Compound & Symmetry & Functional & Result \\
\hline
CaCuN (calcium copper nitride) & #15 & r²SCAN & Cu 3d PDOS per atom integrated over occupied states 9.6; mean energy of the filled copper 3d states measured from the valence band edge -2.91 eV; N 2p PDOS per atom integrated over occupied states 4.7; mean energy of the filled nitrogen 2p states measured from the valence band edge -2.85 eV \\
C$_{10}$H$_{11}$NO$_2$S & #2 & r2SCAN+rVV10 & convex hull distance ΔE$_{hull}$ 191 meV per atom; atomisation energy per atom 4.84 eV atom⁻¹; theoretical density 1.46 g/cm³ \\
Y-Ag-Ga compound Y$_5$AgGa$_4$ & #123 & r²SCAN & N(E$_F$) 0.52 per eV per atom \\
Ca-La-Au compound CaLa$_2$Au$_8$ & #12 & r²SCAN & bulk elastic modulus 86 GPa \\
KLiFeBr$_5$ (potassium lithium iron bromide) & #15 & r2SCAN+U+rVV10 shifted to the HSE06 gap & computed optical absorption onset relative to E$_g$ 0.03 eV; optical absorption edge at 10 μm⁻¹ (direct transitions only) 2.65 eV; linear absorption coefficient (direct transitions, 589 nm) 0.00 per μm; ideal PCE at 0.5 μm absorber thickness (direct transitions only) 12.2 % \\
Ca$_2$Sn$_3$O$_8$ (calcium tin oxide) & #186 & r2SCAN + SOC & band gap E$_g$ including spin-orbit coupling (r2SCAN) 2.84 eV \\
CrTi$_3$Te$_8$ (chromium titanium telluride) & #166 & r2SCAN+rVV10 & mean Cr Bader volume 12.0 Å³; mean Ti Bader volume 10.8 Å³; mean Te Bader volume 36.3 Å³ \\
AcCCl & #12 & r2SCAN+rVV10 & closest C–C contact distance 1.33 Å; nearest-neighbour bond length d(Ac–C) 2.60 Å; nearest-neighbour bond length d(Ac–Cl) 2.99 Å \\
Y$_3$SbSe$_6$ & #36 & r2SCAN+rVV10 & convex hull distance ΔE$_{hull}$ 71 meV per atom; atomisation energy per atom 4.85 eV atom⁻¹; theoretical density 5.34 g/cm³; spin-orbit-corrected formation energy per atom -1.642 eV atom⁻¹ \\
Sc-Hf-Co-Ru compound ScHfCoRu & #216 & r²SCAN & log-log slope of magnetic moment versus volume 1.83; bulk modulus of elasticity 156 GPa \\
Y-Mg-Zn compound Y$_6$MgZn$_5$ & #71 & r²SCAN & average Bader charge of Y 1.41 e; average Bader charge of Mg 0.24 e; average Bader charge of Zn -1.74 e \\
Nb-W-Fe compound Nb$_2$WFe & #123 & r²SCAN & mean Nb Bader volume 14.7 Å³; mean W Bader volume 19.1 Å³; mean Fe Bader volume 15.1 Å³ \\
VZnGa & P4/nmm & r²SCAN & heat of formation -0.11 eV atom⁻¹ \\
C$_4$H$_9$ClN$_2$ & #15 & r2SCAN+rVV10 & heat of formation -0.26 eV atom⁻¹ \\
salesite basic copper iodate & - & r2SCAN+rVV10 & electron effective mass for density of states calculations 8.9 m0; N$_c$ at 300 K 6.7e+20 cm^-3; energy separation to the next conduction band of the same spin 0.00 eV; hole effective mass 9.3 m0; hole DOS mass m$_{dh}$ 14 m0; VB effective density of states at 300 K 1.3e+21 cm^-3 \\
Sc-Zn-Ga compound Sc$_2$Zn$_2$Ga & #127 & r²SCAN & resistivity–mean free path product along the worst axis 15.3 ×10⁻¹⁶ Ω m² \\
La$_5$TaN$_6$ (lanthanum tantalum nitride) & #12 & r²SCAN & real relative permittivity (n² − k²) at 633 nm 5.1; imaginary part of the dielectric constant at a wavelength of 633 nm 3.1 \\
C$_8$H$_{12}$HgN$_2$S$_2$ & #15 & r2SCAN+rVV10 & shear modulus 6.3 GPa; elastic modulus 16.9 GPa; negative ratio of transverse to axial strain 0.33; theoretical density 2.62 g/cm³; bulk modulus of elasticity 16.3 GPa; elastic anisotropy (universal index) 3.5 \\
Ba-Co-Ga compound BaCoGa$_3$ & #221 & r²SCAN & nearest-neighbour bond length d(Co–Ga) 2.34 Å; nearest-neighbour bond length d(Ba–Ga) 3.31 Å \\
Ti7MoN8 & Fm-3m & r²SCAN & mean ε2 over 800–2500 nm (interband only, no Drude term) 51 \\
Mg-Pd-Sn compound MgPd$_2$Sn & #225 & r²SCAN & R at λ = 450 nm 33 %; R at λ = 550 nm 23 %; R at λ = 633 nm 74 %; R at λ = 650 nm 80 % \\
In$_5$Te (indium telluride) & #65 & r²SCAN & cell volume per atom 28.4 Å³/atom \\
C₁₂HNF₁₀ & C2, no. 5 & r2SCAN+rVV10 & electron band mass 0.64 m0 \\
Ca-Al-Sn compound Ca$_8$AlSn$_2$ & #71 & r²SCAN & mean ε2 over 800–2500 nm (interband only, no Drude term) 16 \\
KEuO2 & P63/mmc & HSE & computed E$_g$ 3.28 eV \\
CsTcH$_2$F$_8$ & #2 & r²SCAN & cell volume per atom 15.5 Å³/atom \\
TiTa5C4 & C2/m & r²SCAN & heat of formation -0.70 eV atom⁻¹ \\
Ba-La-Mg compound BaLaMg$_{10}$ & #47 & r²SCAN & elastic tensor component C$_{44}$ 17.7 GPa; elastic tensor component C$_{55}$ 26.6 GPa; elastic tensor component C$_{66}$ 27.8 GPa \\
Ni-Zn-Al compound Ni$_5$Zn$_4$Al & #123 & r²SCAN & heat of formation -0.34 eV atom⁻¹ \\
Mn3Ni4Al & I4/mmm & r²SCAN & interband ε$_2$ at 0.5 eV 32; interband ε$_2$ at 0.75 eV 18; interband ε$_2$ at 1 eV 11; interband ε$_2$ at 1.25 eV 9.5; interband ε$_2$ at 1.5 eV 12; interband ε$_2$ at 2 eV 13 \\
FeOF$_3$ & #2 & r2SCAN+U+rVV10 shifted to the HSE06 gap & optical absorption edge at 1 μm⁻¹ (direct transitions only) 2.92 eV; computed optical absorption onset relative to E$_g$ 0.01 eV; optical absorption edge at 10 μm⁻¹ (direct transitions only) 6.22 eV; linear absorption coefficient (direct transitions, 589 nm) 0.00 per μm; ideal PCE at 0.5 μm absorber thickness (direct transitions only) 2.2 % \\
Zr4AgIn & Cmmm & r²SCAN & wavelength of the dip in reflectivity 580 nm; reflectance at the dip 54 % \\